DFT results

1. InBiSe3 (R3m, rhombohedral), P = 3 GPa: rVV10 lowest Γ-point phonon frequency excluding acoustic modes (imaginary reported as negative) 48.18 1/cm